Computed values

SevenNet-0 (machine-learned potential) gives Sc3Pd2Al3Ga (P-6) a stiffness matrix element C44 of 22.21 GPa, a maximum phonon frequency at Γ (simulation cell) of 304.0 cm⁻¹, a Poisson's ratio (Hill) of 0.398, a longitudinal sound speed in the polycrystalline material of 4.962 km/s, a transverse acoustic velocity vT in polycrystalline form of 2.045 km/s and a Debye characteristic temperature from elastic data of 262.8 K.
HSE12 gives a neutral Ga-on-Pd antisite in PdGa4Al (I4/mcm) (24-atom cell) (remark: doubtful) an average DOS within approximately ±0.4 eV of the Fermi level of 0.229 states/eV per atom.
PET-OMat-S (machine-learned potential) gives Mg3Zn2 (Immm, #71) a compression modulus of 46 GPa.
r²SCAN+D3(BJ)-ATM predicts that a neutral Ti vacancy (site 1 of 3) in Ti3GeO8 (P2) (24-atom cell) has a net spin magnetic moment per cell of 4 μ_B and a maximum site-projected spin moment of 0.754 μ_B.
r²SCAN-L gives LaNiAu2 (Cmcm) a theoretical Eg of 0.00 eV.
LDA gives RuRh2Pt (110) (P4mm, #99) (3.8 Å thick film) a theoretical Eg of 0.00 eV.
PBEsol predicts that the (100) surface of HfNb2TiO8 (Imm2) (10.1 Å film) has an average DOS within approximately ±0.2 eV of the Fermi level of 0.464 states/eV per atom.
optB86b-vdW predicts that a neutral Sb antisite on the Ca site in CaScSb (I4/mmm, #139) (30-atom supercell, referenced to the pure elements) (remark: doubtful: it includes the strain energy of another functional's geometry) has a defect formation enthalpy ΔHf of 1.22 eV.
r²SCAN+D3(BJ) gives I at the Se position (site 1 of 8) in Ta2WMoSe8 (P3m1, #156) (1/24 substitution) a length of lattice vector a of 3.381 Å, a c of 26.09 Å, a mean distance between the dopant and its 3 nearest neighbours of 2.810 Å and a ΔV_atom/V_atom of 1.052 %.
HSE06 gives Zn6Se5Te (10-10) (P31m, #157) (6.0 Å thick film) a theoretical Eg of 3.19 eV.
HSEsol gives a thin film exposing the (110) face of Bi3SbS6 (slab thickness of about 8 Å, surface indexed in the ordered cell) an electron affinity χ of 4.32 eV.
r²SCAN gives Pt substituting for Cu (site 3 of 4) in Mg3Cu8Zn (Cm) (1 in 24) a length of lattice vector a of 8.470 Å, a unit-cell edge length b of 4.917 Å, a c of 8.457 Å, a mean distance between the dopant and its 6 nearest neighbours of 2.540 Å and a ΔV_atom/V_atom of 0.918 %.
rev-vdW-DF2 predicts that As at the Ge position in Hf3Zr2Ge3 (P6_3/mcm, #193) (1/12 substitution) has an average DOS within approximately ±0.4 eV of the Fermi level of 0.525 states/eV per atom.
PBEsol gives BaPb2Ti3O9 (Pm, #6) a theoretical width of the largest electronic gap close to EF of 1.885 eV and a theoretical highest occupied to lowest unoccupied eigenvalue gap of 1.885 eV.
LDA gives Au3Ge2 (010) (P-1, #2) (10.5 Å thick film) an average DOS within approximately ±0.2 eV of the Fermi level of 0.418 states/eV per atom.
HSE06 gives Sn substituting for Pb (site 1 of 4) in Pb7S5Se2 (C2/m) (1 in 21) a theoretical width of the largest electronic gap close to EF of 0.823 eV and a theoretical highest occupied to lowest unoccupied eigenvalue gap of 0.823 eV.
HSE06 predicts that RbLuO2 (11-20) (P6_3/mmc, #194) (6.8 Å thick film) has a theoretical direct gap Eg,dir of 2.972 eV.
GAM gives ZrFeSb (10-10) (P6_3mc, #186) (11.2 Å thick film) an average DOS within approximately ±0.2 eV of the Fermi level of 0.873 states/eV per atom, an electron spin polarization in an energy window around EF of -50.04 % and a maximum site-projected spin moment of 2.965 μ_B.
HSE06 predicts that Y substituting for Ca in Ca2Pd9Sb4 (P-3m1) (16.7% Y) has an average DOS within approximately ±0.4 eV of the Fermi level of 0.357 states/eV per atom.
HSEsol predicts that a sheet of gray As (R-3m) (2 layers) has an ionization potential (IP) of 5.40 eV.
HISS predicts that MgLaSn2 (I-42m, #121) has an average DOS within approximately ±0.4 eV of the Fermi level of 0.204 states/eV per atom.
PET-OMAD-S (machine-learned potential) predicts that Sb at the Ge position (9-fold site) in Pd3Ni4Ge4 (Imm2, #44) (1/12 substitution) has a substitution energy E_sub of 0.70 eV.
HSE06 predicts that UCuSb2 (101) (P4/nmm, #129) (7.8 Å thick film) has an average DOS within approximately ±0.2 eV of the Fermi level of 0.308 states/eV per atom, an electron spin polarization in an energy window around EF of 6.86 % and a maximum site-projected spin moment of 2.607 μ_B.
HISS predicts that a sheet of BSe (R3m) (1 layer) has an electron affinity χ of 2.55 eV.